Calculated properties

a-SiO<sub>2</sub> with 4.1 F atoms/nm², etch step (*O)SiF3 + HF(g) + HF(g) → *OH + HF(g) + SiF4(g) (HF breaking the last Si-O back bond, with a second HF as the proton's relay; once the site has reacted with 2 HF), scission of the 1.60 Å bond at the Si with starting bonds Si-F 1.56, 1.57, 1.57 Å and Si-O 1.60 Å, in-plane cell area 1.45 nm²; HSE06-D3(BJ)//r2SCAN+rVV10 (remark: one edge is a state of the slab's back; one patch of a glass that a learned potential made; one site of one small amorphous model; the surface is metastable, as it has a lower form); calculated E<sub>gap</sub> (thin slab, incl. surface states, before reaction): 7.71 eV; vacuum-referenced highest occupied eigenvalue of the slab prior to the step: -9.67 eV; E<sub>LUMO</sub> (slab, before reaction, vs. vacuum): -1.96 eV; calculated energy gap E<sub>g</sub> of the thin slab with its surface states at the transition state: 7.68 eV; calculated gap between the highest occupied and lowest unoccupied levels of the thin slab, surface states included, after the step and loss of any gaseous product: 7.60 eV; vacuum-aligned highest occupied level of the product slab, free of gaseous products: -9.43 eV
Ge(111) with a single hydrogen atom chemisorbed on each first-layer germanium atom, etch step (*Ge)GeCl3 → *GeCl + GeCl2(g) (GeCl2 leaving; once the site has reacted with 2 HCl), cell area 1.25 nm²; HSE06-D3(BJ)//r2SCAN+rVV10 (remark: its k-points omit Γ, so the gap may be too wide; may include the relief of strain in an etched pit); calculated gap between the highest occupied and lowest unoccupied levels of the thin slab, surface states included, after the step and loss of any gaseous product: 1.89 eV; vacuum-aligned highest occupied level of the product slab, free of gaseous products: -5.14 eV; E<sub>LUMO</sub> of the reacted slab (E<sub>vac</sub> = 0, any gas product removed): -3.25 eV
β-Si<sub>3</sub>N<sub>4</sub>(10-10) surface with 4.5 NH<sub>2</sub> groups and 4.5 NH groups per nm², etch step (*N)2SiF2 + H2O(g) → (*N)SiF2(OH) + *NH (H2O breaking the Si-N back bond; once the site has reacted with 1 HF), cell area 1.32 nm²; r2SCAN+rVV10; calculated E<sub>gap</sub> (thin slab, incl. surface states, before reaction): 4.12 eV; calculated energy gap E<sub>g</sub> of the thin slab with its surface states at the transition state: 4.07 eV; calculated thin-slab energy gap with the products still on the surface, taking surface states into account: 4.26 eV